Simulation summary

According to r2SCAN+rVV10 on r2SCAN geometries, cleavage through a sheet of Au on Cu sites in the (111) plane of Cu in Fm-3m (4.52 Au per nm² or 1 per 4 primitive cells of the plane, neutral cell, cut between atomic planes 2.06 Å apart) (remark: the same calculation in r2SCAN missed its lab check) has a change in relaxed cleavage energy per gold atom (energy of segregation from the crystal to the cleaved surface, negative means embrittlement) of -0.59 eV and a relative change in relaxed work of separation with respect to the pure crystal of -11.4 %.